Computed values

Crystal & Symmetry & Theory & Energy of formation [eV per atom] \\
\hline
PaNiC2 & P4/nmm & DFT-r2SCAN & -0.34 \\